DFT results

learned potential, on a structure that it relaxed and DFT didn't gives the (112) surface of D022 NbPd3 (space group I4/mmm) a MLIP adsorption energy of C (MLIP-relaxed structure, no DFT relaxation) of 2.69 eV, a MLIP adsorption energy of CH3 at the MLIP-relaxed geometry, without DFT relaxation of 0.16 eV and a MLIP adsorption energy of C relative to that of CH3 (MLIP-relaxed structure, no DFT relaxation) of 2.53 eV.